DFT results

Zn₅GaAl₂ (space group Pbam, no. 55) | DFT (r2SCAN) | worst-axis ρ0λ: 7.58 ×10⁻¹⁶ Ω m²
ZrTeS (space group C2/m) | r2SCAN+rVV10 | average Bader charge of Zr: 1.98 e | average Bader charge of Te: -0.86 e | average Bader charge of S: -1.12 e
KTlPuCl₆ (space group P3̄1c, no. 163) | r2SCAN+rVV10 shifted to the HSE06 gap | theoretical energy difference ΔE (absorption onset minus band gap): 0.08 eV | direct absorption edge (α = 10 μm⁻¹): 4.53 eV | absorption coefficient at 589 nm from direct transitions: 0.00 per μm | limiting efficiency of a 0.5-micrometre-thick solar cell based on the direct absorption spectrum: 17.5 %
PdAuF4 (space group C2/c) | DFT (r2SCAN) | elastic stiffness C46: 11.8 GPa
diiron silicide (space group P4/mmm, no. 123) | DFT (r2SCAN) | average Bader charge of Fe: -0.15 e | average Bader charge of Si: 0.30 e
Y₂I₃ (space group C2/m, no. 12) | r2SCAN+rVV10 | elastic stiffness C46: -1.1 GPa
CsTl2BiI6 (space group R3) | r2SCAN+rVV10 | volume: 48.8 A^3/atom
Mn₃CoSi₄ (space group R3, no. 146) | DFT (r2SCAN) | theoretical bandgap: 0.00 eV